Ge$_4$IrLa$_2$Ni$_3$ in #99, neutral nickel vacancy defect (4-fold site), 30-atom cell, chemical potentials of the pure elements by r²SCAN+rVV10 -> defect formation enthalpy ΔH$_f$ 0.85 eV